First-principles data

Formula & Case & Method & Remark & Ni-N distance in the transition state (breaking bond) [Å] & Net Bader charge on the adsorbate in the transition state [e] & Zero-point correction to the forward barrier [eV] \\
\hline
the reaction NiCp(NO)* → Ni(Cp)* + NO* on Al/Ni-terminated NiAl(110) precovered with 6.4 CH3 per nm² & 0.94 nm² cell & rev-vdW-DF2 & the saddle has no imaginary mode on a rigid slab & 2.74 & -1.99 & -0.03 \\